First-principles data

Experimentally, TiNiO3 (R-3) has an ordered moment of 2.25 μB (ilmenite, for Ni). With B1WC, we obtain for ilmenite TiNiO<sub>3</sub> (R-3) (remark: not the ground state) a maximum local spin moment of 1.653 μB.

With LDA, we obtain for Cs<sub>2</sub>BaMnBr<sub>6</sub> (P-3m1) a maximum local spin moment of 4.610 μB.

Experiment gives CoO (Fm-3m) an ordered moment of 3.8 μB (for Co, bulk). Calculations on cobalt monoxide (CoO) (Cmc2<sub>1</sub>) with HSEsol (remark: doubtful: it relaxed to a cell whose proportions differ from the given one's by over 8%) yield a maximum local spin moment of 2.527 μB.

With PBEsol+U, we obtain for Fe<sub>2</sub>As<sub>2</sub>O<sub>7</sub> (C2/m) (on the lattice of Fe2P2O7) a maximum local spin moment of 3.796 μB.

With PBEsol+U+SOC, we obtain for thortveitite-type cobalt(II) pyroarsenate (at 10 GPa) a maximum local spin moment of 2.734 μB and a maximum absolute m<sub>orb</sub> over all atomic sites of 0.159 μB.

Calculations on La<sub>2</sub>Mn<sub>2</sub>O<sub>3</sub>Te<sub>2</sub> (Immm) with WC yield a maximum local spin moment of 3.933 μB.

Calculations on orthorhombic copper metagermanate (+0.5% biaxial strain in the (001) plane) with MGGAC (remark: not the ground state) yield a maximum local spin moment of 0.736 μB.

With r²SCAN, we obtain for Cs2PuBr5Cl (Cm) a maximum local spin moment of 4.430 μB.

Calculations on MnF<sub>2</sub>Cl<sub>2</sub> (P2/c) (at 4.5 GPa) with r2SCAN+rVV10 (remark: doubtful: differences from other cells or methods may come from unequal k-meshes, smearings or other settings) yield a maximum local spin moment of 2.568 μB.

Calculations on Y<sub>6</sub>CoO<sub>12</sub> (R-3) with r²SCAN yield a maximum local spin moment of 1.795 μB.

With r2SCAN+rVV10, we obtain for NiPtF<sub>6</sub> (R-3) (-1.5% biaxial strain in the (10-10) plane) a maximum local spin moment of 1.729 μB, a strain-induced change in total energy of 1.734 meV per atom and an average in-plane stress (σ<sub>xx</sub> + σ<sub>yy</sub>)/2 (tensile > 0) of -1.584 GPa.

Calculations on hexagonal InFeO3 (P63/mmc) (at 6 GPa) with HSE (remark: not the ground state) yield a maximum local spin moment of 4.103 μB.